Relaxed structures from a DFT study of a 6-layer stack of MoS2 in AbA BcB CaC BcB AbA BcB stacking; sites lettered from the bottom, anions in capitals

They can include metastable forms, forms that only their symmetry keeps from distorting, and reference structures, such as a clean host or a free molecule. Many lattices were held, and may come from another functional.

A free-standing sheet (6 Mo and 12 S atoms), relaxed in r2SCAN+rVV10:
18
Lattice="2.7463 -1.5856 0 2.7463 1.5856 0 0 0 49" pbc="T T F"
S 0 0 7.403
Mo 1.831 0 8.961
S 0 0 10.52
S 1.831 0 13.624
Mo 3.662 0 15.181
S 1.831 0 16.74
S 3.662 0 19.836
Mo 0 0 21.394
S 3.662 0 22.952
S 1.831 0 26.046
Mo 3.662 0 27.605
S 1.831 0 29.163
S 0 0 32.259
Mo 1.831 0 33.818
S 0 0 35.376
S 1.831 0 38.482
Mo 3.662 0 40.04
S 1.831 0 41.599

A free-standing sheet (6 Mo and 12 S atoms), relaxed in rev-vdW-DF2:
18
Lattice="2.7394 -1.5816 0 2.7394 1.5816 0 0 0 49" pbc="T T F"
S 0 0 7.532
Mo 1.826 0 9.103
S 0 0 10.675
S 1.826 0 13.691
Mo 3.653 0 15.262
S 1.826 0 16.834
S 3.653 0 19.849
Mo 0 0 21.421
S 3.653 0 22.992
S 1.826 0 26.006
Mo 3.653 0 27.579
S 1.826 0 29.15
S 0 0 32.165
Mo 1.826 0 33.737
S 0 0 35.309
S 1.826 0 38.326
Mo 3.653 0 39.898
S 1.826 0 41.469

A free-standing sheet (6 Mo and 12 S atoms), relaxed in optB86b-vdW:
18
Lattice="2.7376 -1.5805 0 2.7376 1.5805 0 0 0 49" pbc="T T F"
S 0 0 7.476
Mo 1.825 0 9.047
S 0 0 10.62
S 1.825 0 13.657
Mo 3.65 0 15.229
S 1.825 0 16.802
S 3.65 0 19.837
Mo 0 0 21.409
S 3.65 0 22.982
S 1.825 0 26.017
Mo 3.65 0 27.59
S 1.825 0 29.162
S 0 0 32.198
Mo 1.825 0 33.771
S 0 0 35.343
S 1.825 0 38.382
Mo 3.65 0 39.954
S 1.825 0 41.525

A free-standing sheet (6 Mo and 12 S atoms), relaxed in LDA:
18
Lattice="2.7023 -1.5602 0 2.7023 1.5602 0 0 0 49" pbc="T T F"
S 0 0 7.92
Mo 1.802 0 9.476
S 0 0 11.035
S 1.802 0 13.924
Mo 3.603 0 15.481
S 1.802 0 17.041
S 3.603 0 19.935
Mo 0 0 21.493
S 3.603 0 23.051
S 1.802 0 25.946
Mo 3.603 0 27.506
S 1.802 0 29.063
S 0 0 31.959
Mo 1.802 0 33.517
S 0 0 35.076
S 1.802 0 37.967
Mo 3.603 0 39.525
S 1.802 0 41.082
